PBEsol on HSE06 geometries predicts that C on B's site next to C on B's site in BN [F-43m] (charge -1, spin 1/2, about C1 symmetry, nucleus: B with 4 N at 1.55 to 1.59 Å, 2.61 Å from the atom with the most spin) (remark: this charge is never the stable one) has an isotropic ¹¹B hyperfine coupling constant of 29.0 MHz, a ¹¹B anisotropic hyperfine constant b (A∥ = a + 2b) of 2.94 MHz, a ¹¹B quadrupolar coupling constant CQ of 0.53 MHz and a site spin magnetisation (Voronoi-cell integration) of 0.026 electrons.